Relaxed structures from a DFT study of the ligand transfer F* + SiHCl(CH3)2 → H* + SiFCl(CH3)2, which hands H to a top Li atom (originally bonded to 5 F) on LiF(100)

They can include metastable forms and reference structures, such as a clean host or a free molecule. Learned potentials proposed many of the starting structures, and made any amorphous part.

A slab (C2ClF75H7Li75Si), relaxed in r2SCAN+rVV10 with the first 60 atoms held:
161
Lattice="11.5842 0 0 -5.4514 10.2214 0 0 0 27.5" pbc="T T F"
F 0 0 6
F 2.726 0.682 6
F 5.452 1.363 6
F 8.177 2.044 6
F -0.681 2.726 6
F 2.045 3.407 6
F 4.77 4.088 6
F 7.496 4.77 6
F -1.363 5.451 6
F 1.363 6.133 6
F 4.089 6.814 6
F 6.814 7.496 6
F -2.044 8.177 6
F 0.682 8.859 6
F 3.407 9.54 6
Li 7.155 0.34 6.057
Li 9.881 1.022 6.057
Li 1.022 1.703 6.057
Li 3.748 2.385 6.057
Li 6.473 3.066 6.057
Li 9.199 3.748 6.058
Li 0.341 4.429 6.057
Li 3.066 5.111 6.057
Li 5.792 5.792 6.057
Li -3.066 6.473 6.057
Li -0.341 7.155 6.058
Li 2.385 7.836 6.057
Li 5.111 8.518 6.057
Li -3.748 9.199 6.057
Li -1.022 9.881 6.058
Li 0 0 7.998
F 7.155 0.341 8.009
Li 2.725 0.681 7.998
F 9.881 1.022 8.008
Li 5.451 1.363 7.999
F 1.023 1.704 8.008
Li 8.177 2.044 7.998
F 3.748 2.385 8.009
Li -0.682 2.725 7.998
F 6.474 3.067 8.008
Li 2.044 3.407 7.998
F 9.2 3.748 8.008
Li 4.77 4.088 7.998
F 0.341 4.429 8.008
Li 7.495 4.77 7.998
F 3.067 5.111 8.009
Li -1.363 5.451 7.998
F 5.793 5.792 8.008
Li 1.363 6.133 7.998
F -3.066 6.474 8.008
Li 4.088 6.814 7.998
F -0.34 7.155 8.008
Li 6.814 7.495 7.998
F 2.385 7.837 8.009
Li -2.045 8.177 7.998
F 5.111 8.518 8.008
Li 0.681 8.858 7.998
F -3.747 9.199 8.008
Li 3.407 9.54 7.998
F -1.022 9.881 8.008
F 0 0 9.994
Li 7.155 0.341 9.993
F 2.726 0.681 9.993
Li 9.881 1.023 9.994
F 5.452 1.363 9.993
Li 1.022 1.703 9.993
F 8.178 2.044 9.994
Li 3.748 2.385 9.994
F -0.681 2.725 9.994
Li 6.474 3.066 9.994
F 2.044 3.407 9.994
Li 9.199 3.748 9.994
F 4.77 4.089 9.994
Li 0.34 4.429 9.994
F 7.496 4.77 9.994
Li 3.067 5.111 9.993
F -1.362 5.451 9.994
Li 5.793 5.792 9.994
F 1.363 6.133 9.994
Li -3.066 6.473 9.994
F 4.089 6.814 9.994
Li -0.341 7.155 9.994
F 6.814 7.496 9.993
Li 2.385 7.836 9.993
F -2.044 8.177 9.993
Li 5.112 8.517 9.994
F 0.682 8.858 9.993
Li -3.748 9.199 9.994
F 3.408 9.54 9.994
Li -1.023 9.881 9.994
Li 0.001 0.002 11.989
F 7.156 0.339 11.979
Li 2.726 0.681 11.989
F 9.881 1.021 11.98
Li 5.452 1.364 11.99
F 1.022 1.704 11.979
Li 8.177 2.046 11.991
F 3.746 2.384 11.977
Li -0.682 2.726 11.99
F 6.473 3.065 11.978
Li 2.043 3.405 11.988
F 9.201 3.747 11.976
Li 4.773 4.087 11.99
F 0.342 4.429 11.98
Li 7.496 4.77 11.99
F 3.066 5.112 11.979
Li -1.364 5.451 11.99
F 5.79 5.793 11.982
Li 1.361 6.131 11.988
F -3.065 6.474 11.978
Li 4.091 6.812 11.99
F -0.339 7.155 11.979
Li 6.817 7.494 11.99
F 2.386 7.836 11.977
Li -2.044 8.176 11.99
F 5.11 8.518 11.979
Li 0.679 8.86 11.987
F -3.747 9.201 11.977
Li 3.408 9.543 11.987
F -1.022 9.88 11.978
Li 7.152 0.346 13.931
Li 9.881 1.025 13.936
Li 1.021 1.704 13.933
Li 3.748 2.38 13.928
Li 6.473 3.069 13.938
Li 9.198 3.748 13.934
Li 0.338 4.427 13.935
Li 3.07 5.094 13.923
Li 5.802 5.784 13.946
Li -3.068 6.472 13.936
Li -0.346 7.155 13.931
Li 2.376 7.843 13.91
Li 5.128 8.521 13.922
Li -3.743 9.2 13.929
Li -1.021 9.88 13.933
F 0.001 0 13.991
F 2.725 0.681 13.988
F 5.451 1.361 13.987
F 8.177 2.044 13.987
F -0.682 2.725 13.989
F 2.044 3.406 13.991
F 4.764 4.082 13.982
F 7.5 4.767 13.976
F -1.361 5.452 13.988
F 1.365 6.136 13.992
F 4.083 6.818 14.002
F 6.818 7.504 13.979
F -2.043 8.178 13.988
F 0.683 8.858 13.989
F 3.405 9.537 13.993
H 5.797 5.815 16.072
H 4.17 8.575 16.147
H 2.614 5.953 16.169
H 3.288 4.499 16.931
H 5.795 8.673 16.854
C 3.201 5.584 17.013
C 4.799 8.242 16.976
Si 4.872 6.389 17.077
H 2.643 5.806 17.926
H 4.372 8.646 17.896
Cl 5.749 5.888 18.89

A slab (C2ClF75H7Li75Si), relaxed in r2SCAN+rVV10 with the first 60 atoms held:
161
Lattice="11.5842 0 0 -5.4514 10.2214 0 0 0 27.5" pbc="T T F"
F 0 0 6
F 2.726 0.682 6
F 5.452 1.363 6
F 8.177 2.044 6
F -0.681 2.726 6
F 2.045 3.407 6
F 4.77 4.088 6
F 7.496 4.77 6
F -1.363 5.451 6
F 1.363 6.133 6
F 4.089 6.814 6
F 6.814 7.496 6
F -2.044 8.177 6
F 0.682 8.859 6
F 3.407 9.54 6
Li 7.155 0.34 6.057
Li 9.881 1.022 6.057
Li 1.022 1.703 6.057
Li 3.748 2.385 6.057
Li 6.473 3.066 6.057
Li 9.199 3.748 6.058
Li 0.341 4.429 6.057
Li 3.066 5.111 6.057
Li 5.792 5.792 6.057
Li -3.066 6.473 6.057
Li -0.341 7.155 6.058
Li 2.385 7.836 6.057
Li 5.111 8.518 6.057
Li -3.748 9.199 6.057
Li -1.022 9.881 6.058
Li 0 0 7.998
F 7.155 0.341 8.009
Li 2.725 0.681 7.998
F 9.881 1.022 8.008
Li 5.451 1.363 7.999
F 1.023 1.704 8.008
Li 8.177 2.044 7.998
F 3.748 2.385 8.009
Li -0.682 2.725 7.998
F 6.474 3.067 8.008
Li 2.044 3.407 7.998
F 9.2 3.748 8.008
Li 4.77 4.088 7.998
F 0.341 4.429 8.008
Li 7.495 4.77 7.998
F 3.067 5.111 8.009
Li -1.363 5.451 7.998
F 5.793 5.792 8.008
Li 1.363 6.133 7.998
F -3.066 6.474 8.008
Li 4.088 6.814 7.998
F -0.34 7.155 8.008
Li 6.814 7.495 7.998
F 2.385 7.837 8.009
Li -2.045 8.177 7.998
F 5.111 8.518 8.008
Li 0.681 8.858 7.998
F -3.747 9.199 8.008
Li 3.407 9.54 7.998
F -1.022 9.881 8.008
F 0 0 9.994
Li 7.155 0.341 9.993
F 2.726 0.681 9.993
Li 9.88 1.023 9.993
F 5.452 1.363 9.993
Li 1.023 1.704 9.993
F 8.178 2.044 9.994
Li 3.749 2.386 9.994
F -0.681 2.725 9.993
Li 6.474 3.066 9.994
F 2.044 3.407 9.994
Li 9.199 3.748 9.994
F 4.771 4.089 9.994
Li 0.341 4.429 9.994
F 7.496 4.771 9.994
Li 3.067 5.111 9.994
F -1.363 5.452 9.994
Li 5.792 5.792 9.995
F 1.363 6.133 9.994
Li -3.066 6.473 9.993
F 4.089 6.815 9.994
Li -0.34 7.155 9.993
F 6.814 7.496 9.994
Li 2.385 7.836 9.994
F -2.044 8.177 9.993
Li 5.11 8.517 9.993
F 0.681 8.859 9.993
Li -3.748 9.199 9.992
F 3.408 9.54 9.994
Li -1.022 9.881 9.993
Li -0.001 0.002 11.985
F 7.155 0.34 11.979
Li 2.728 0.685 11.987
F 9.881 1.021 11.98
Li 5.452 1.364 11.991
F 1.022 1.703 11.979
Li 8.176 2.045 11.99
F 3.747 2.384 11.977
Li -0.681 2.726 11.99
F 6.475 3.066 11.978
Li 2.046 3.409 11.99
F 9.202 3.747 11.977
Li 4.771 4.089 11.992
F 0.341 4.429 11.979
Li 7.494 4.768 11.991
F 3.066 5.112 11.978
Li -1.36 5.45 11.988
F 5.794 5.795 11.984
Li 1.364 6.132 11.99
F -3.066 6.475 11.979
Li 4.088 6.812 11.99
F -0.342 7.155 11.979
Li 6.813 7.493 11.99
F 2.384 7.838 11.977
Li -2.042 8.177 11.986
F 5.112 8.519 11.98
Li 0.681 8.859 11.989
F -3.748 9.199 11.976
Li 3.404 9.541 11.988
F -1.023 9.88 11.979
Li 7.154 0.342 13.933
Li 9.878 1.024 13.933
Li 1.024 1.709 13.931
Li 3.75 2.388 13.934
Li 6.473 3.068 13.936
Li 9.201 3.744 13.93
Li 0.343 4.429 13.933
Li 3.068 5.111 13.937
Li -3.061 6.458 13.922
Li -0.338 7.154 13.934
Li 2.381 7.836 13.928
Li 5.095 8.515 13.923
Li -3.743 9.21 13.909
Li -1.018 9.884 13.931
F 0.004 0 13.993
F 2.726 0.681 13.988
F 5.452 1.362 13.987
F 8.178 2.043 13.988
F -0.681 2.724 13.99
F 2.044 3.407 13.988
F 4.768 4.085 13.979
F 7.506 4.767 13.981
F -1.362 5.451 13.991
Li 5.787 5.784 13.95
F 1.361 6.133 13.988
F 4.082 6.821 13.984
F 6.82 7.504 14.002
F -2.046 8.179 13.992
F 0.68 8.858 13.989
F 3.406 9.541 13.991
H 5.834 5.817 16.085
H 5.914 9.03 16.138
H -3.033 7.474 16.179
H 4.436 8.313 16.811
H -2.928 5.899 16.99
C -3.379 6.892 17.036
C 5.511 8.432 16.959
Si 6.352 6.781 17.084
H -3.011 7.383 17.94
H 5.659 8.996 17.882
Cl 5.816 5.939 18.903

A slab (C2ClF75H7Li75Si), relaxed in r2SCAN+rVV10 with the first 60 atoms held:
161
Lattice="11.5842 0 0 -5.4514 10.2214 0 0 0 27.5" pbc="T T F"
F 0 0 6
F 2.726 0.682 6
F 5.452 1.363 6
F 8.177 2.044 6
F -0.681 2.726 6
F 2.045 3.407 6
F 4.77 4.088 6
F 7.496 4.77 6
F -1.363 5.451 6
F 1.363 6.133 6
F 4.089 6.814 6
F 6.814 7.496 6
F -2.044 8.177 6
F 0.682 8.859 6
F 3.407 9.54 6
Li 7.155 0.34 6.057
Li 9.881 1.022 6.057
Li 1.022 1.703 6.057
Li 3.748 2.385 6.057
Li 6.473 3.066 6.057
Li 9.199 3.748 6.058
Li 0.341 4.429 6.057
Li 3.066 5.111 6.057
Li 5.792 5.792 6.057
Li -3.066 6.473 6.057
Li -0.341 7.155 6.058
Li 2.385 7.836 6.057
Li 5.111 8.518 6.057
Li -3.748 9.199 6.057
Li -1.022 9.881 6.058
Li 0 0 7.998
F 7.155 0.341 8.009
Li 2.725 0.681 7.998
F 9.881 1.022 8.008
Li 5.451 1.363 7.999
F 1.023 1.704 8.008
Li 8.177 2.044 7.998
F 3.748 2.385 8.009
Li -0.682 2.725 7.998
F 6.474 3.067 8.008
Li 2.044 3.407 7.998
F 9.2 3.748 8.008
Li 4.77 4.088 7.998
F 0.341 4.429 8.008
Li 7.495 4.77 7.998
F 3.067 5.111 8.009
Li -1.363 5.451 7.998
F 5.793 5.792 8.008
Li 1.363 6.133 7.998
F -3.066 6.474 8.008
Li 4.088 6.814 7.998
F -0.34 7.155 8.008
Li 6.814 7.495 7.998
F 2.385 7.837 8.009
Li -2.045 8.177 7.998
F 5.111 8.518 8.008
Li 0.681 8.858 7.998
F -3.747 9.199 8.008
Li 3.407 9.54 7.998
F -1.022 9.881 8.008
F 0 0 9.994
Li 7.156 0.341 9.995
F 2.726 0.681 9.993
Li 9.88 1.022 9.997
F 5.451 1.363 9.994
Li 1.021 1.703 9.993
F 8.178 2.044 9.995
Li 3.748 2.385 9.993
F -0.682 2.725 9.994
Li 6.475 3.065 9.994
F 2.045 3.407 9.993
Li 9.199 3.747 9.994
F 4.77 4.088 9.993
Li 0.341 4.429 9.993
F 7.496 4.77 9.993
Li 3.067 5.111 9.992
F -1.363 5.452 9.993
Li 5.792 5.792 9.992
F 1.363 6.133 9.993
Li -3.066 6.473 9.992
F 4.089 6.814 9.993
Li -0.339 7.155 9.992
F 6.815 7.495 9.993
Li 2.386 7.838 9.994
F -2.043 8.177 9.993
Li 5.11 8.518 9.994
F 0.681 8.859 9.994
Li -3.749 9.2 9.992
F 3.408 9.54 9.995
Li -1.021 9.881 9.993
Li 11.577 0.002 11.992
F 7.152 0.341 11.98
Li 2.725 0.683 11.987
F 9.882 1.022 11.987
Li 5.454 1.363 11.99
F 1.024 1.704 11.976
Li 8.182 2.04 11.996
F 3.748 2.384 11.979
Li -0.687 2.722 11.991
F 6.472 3.066 11.979
Li 2.044 3.409 11.986
F 9.198 3.751 11.977
Li 4.771 4.088 11.988
F 0.342 4.433 11.976
Li 7.496 4.767 11.988
F 3.067 5.109 11.977
Li -1.361 5.45 11.987
F 5.793 5.791 11.978
Li 1.363 6.133 11.988
F -3.065 6.474 11.977
Li 4.088 6.814 11.988
F -0.341 7.156 11.979
Li 6.813 7.494 11.985
F 2.384 7.835 11.977
Li -2.041 8.177 11.984
F 5.114 8.515 11.979
Li 0.684 8.86 11.99
F -3.745 9.198 11.975
Li 3.411 9.546 11.996
F -1.024 9.881 11.981
Li 7.16 0.341 13.937
Li 1.012 1.716 13.916
Li 3.749 2.386 13.928
Li 6.476 3.065 13.93
Li 9.2 3.743 13.93
Li 0.339 4.43 13.929
Li 3.066 5.11 13.927
Li 5.792 5.791 13.927
Li -3.063 6.466 13.921
Li -0.339 7.156 13.93
Li 2.387 7.838 13.928
Li 5.106 8.513 13.932
Li -3.742 9.185 13.909
Li -1.018 9.881 13.93
F 2.722 0.683 13.998
Li 9.876 1.026 13.998
F 5.448 1.362 13.993
F 8.171 2.05 13.987
F -0.677 2.738 13.972
F 2.046 3.408 13.99
F 4.77 4.087 13.992
F 7.496 4.771 13.992
F -1.364 5.456 13.991
F 1.363 6.133 13.992
F 4.089 6.808 13.986
F 6.822 7.491 13.991
F -2.045 8.179 13.997
F 0.679 8.858 13.994
F 3.402 9.532 13.979
F -5.438 10.215 13.989
H 1.576 0.066 16.126
H 5.113 8.504 16.142
Cl 10.062 1.033 16.812
H -3.623 8.779 17.015
C -4.147 9.738 17.028
Si 5.608 9.462 17.158
H 1.666 0.086 17.887
C 5.116 8.867 18.846
H 4.041 8.7 18.908
H 5.621 7.924 19.074
H 5.393 9.594 19.612

A slab (F74HLi75), relaxed in r2SCAN+rVV10 with the first 60 atoms held:
150
Lattice="11.5842 0 0 -5.4514 10.2214 0 0 0 27.5" pbc="T T F"
F 0 0 6
F 2.726 0.682 6
F 5.452 1.363 6
F 8.177 2.044 6
F -0.681 2.726 6
F 2.045 3.407 6
F 4.77 4.088 6
F 7.496 4.77 6
F -1.363 5.451 6
F 1.363 6.133 6
F 4.089 6.814 6
F 6.814 7.496 6
F -2.044 8.177 6
F 0.682 8.859 6
F 3.407 9.54 6
Li 7.155 0.34 6.057
Li 9.881 1.022 6.057
Li 1.022 1.703 6.057
Li 3.748 2.385 6.057
Li 6.473 3.066 6.057
Li 9.199 3.748 6.058
Li 0.341 4.429 6.057
Li 3.066 5.111 6.057
Li 5.792 5.792 6.057
Li -3.066 6.473 6.057
Li -0.341 7.155 6.058
Li 2.385 7.836 6.057
Li 5.111 8.518 6.057
Li -3.748 9.199 6.057
Li -1.022 9.881 6.058
Li 0 0 7.998
F 7.155 0.341 8.009
Li 2.725 0.681 7.998
F 9.881 1.022 8.008
Li 5.451 1.363 7.999
F 1.023 1.704 8.008
Li 8.177 2.044 7.998
F 3.748 2.385 8.009
Li -0.682 2.725 7.998
F 6.474 3.067 8.008
Li 2.044 3.407 7.998
F 9.2 3.748 8.008
Li 4.77 4.088 7.998
F 0.341 4.429 8.008
Li 7.495 4.77 7.998
F 3.067 5.111 8.009
Li -1.363 5.451 7.998
F 5.793 5.792 8.008
Li 1.363 6.133 7.998
F -3.066 6.474 8.008
Li 4.088 6.814 7.998
F -0.34 7.155 8.008
Li 6.814 7.495 7.998
F 2.385 7.837 8.009
Li -2.045 8.177 7.998
F 5.111 8.518 8.008
Li 0.681 8.858 7.998
F -3.747 9.199 8.008
Li 3.407 9.54 7.998
F -1.022 9.881 8.008
F 4.079 6.822 9.948
Li 7.157 0.352 10.001
F 2.727 0.689 9.999
Li 9.871 1.027 10.001
F 5.454 1.358 10.002
Li 1.026 1.704 9.986
F 8.181 2.033 10.002
Li 3.77 2.397 10.01
F -0.683 2.725 10
Li 6.471 3.076 10.016
F 2.043 3.41 9.996
Li 9.181 3.751 10.012
F 4.761 4.089 9.984
Li 0.331 4.431 9.996
F 7.503 4.768 9.989
Li 3.072 5.087 9.978
F -1.362 5.454 10.004
Li 5.82 5.769 9.982
F 1.363 6.137 9.992
Li -3.083 6.467 10.011
Li -0.353 7.151 9.992
F 6.813 7.504 9.988
Li 2.376 7.841 9.972
F -2.041 8.18 10
Li 5.134 8.52 9.974
F 0.686 8.856 9.998
Li -3.745 9.189 10.004
F 3.413 9.528 10.002
Li -1.028 9.896 9.996
F 6.129 10.219 9.997
Li 4.134 6.772 11.791
F 5.762 5.814 11.91
Li 0.027 0.021 11.96
F 7.172 0.303 12.001
Li 2.741 0.698 11.998
F 9.884 0.992 11.999
Li 5.469 1.417 12.028
F 1.021 1.709 11.966
Li 8.145 2.066 12.028
F 3.752 2.406 12.015
Li -0.694 2.729 11.989
F 6.475 3.061 11.966
Li 2.042 3.383 11.962
F 9.205 3.734 11.998
F 0.35 4.441 11.988
F 3.056 5.149 11.985
Li -1.388 5.45 12.002
Li 1.361 6.133 11.965
F -3.071 6.489 11.995
F -0.325 7.161 11.989
F 2.421 7.806 12.002
Li -2.064 8.183 11.989
F 5.101 8.48 12.017
Li 0.64 8.877 11.95
F -3.754 9.212 11.988
Li 3.427 9.516 11.984
F -1.025 9.89 11.98
Li 4.84 4.129 12.097
Li 7.424 4.758 12.084
Li 6.789 7.434 12.065
Li 7.16 0.276 13.918
Li 9.922 1.065 13.947
Li 1.034 1.712 13.932
Li 0.288 4.399 13.937
Li 2.899 4.92 13.886
Li -0.402 7.163 13.937
Li 2.187 7.921 13.891
Li 5.283 8.692 13.922
Li -3.705 9.223 13.947
Li -1.041 9.895 13.943
F 0.017 0.076 13.988
F 2.737 0.693 13.993
F 5.469 1.319 14.015
F 8.225 1.906 14.033
Li 3.796 2.402 14.003
F -0.699 2.739 13.985
F 1.97 3.37 13.983
Li 9.198 3.771 13.973
F 4.588 4.251 14.013
F 7.605 4.794 13.985
F -1.306 5.474 13.993
F 1.494 6.173 14.025
Li -3.125 6.503 13.953
F 6.802 7.607 14.049
F -2.046 8.189 13.988
F 0.64 8.864 13.982
F 3.453 9.325 14.035
Li 6.636 2.666 14.635
Li 6.049 4.918 14.95
H 6.3 3.6 16.12
